Simulation summary

Compound	Space group	Functional	Result
orthorhombic HfWN3	Cmcm, No. 63	r²SCAN	volume 10.5 Å³/atom
tetragonal Pd5CdSb	P4/mmm, No. 123	r²SCAN	volume 17.2 Å³/atom
orthorhombic HfV2S4	Pmna, No. 53	r²SCAN	calculated band gap 0.78 eV
rhombohedral NaCrVF6	R3, No. 146	r2SCAN+U	energy of formation -3.03 eV/atom